Q: What does hybrid DFT (HSE06) give for Al-site Mg adjacent to a vacancy on the Al sublattice in rhombohedral perovskite LaAlO₃ (remark: the host may rearrange around Mg_Al–v_Al(+2); the host may rearrange around v_Al(+2); a lower state of v_Al(+2) may be missing; a level of Mg_Al–v_Al may be missing)?
A: The pair binding energy for p-type limit, EF = Ev (positive = bound) is 0.59 eV.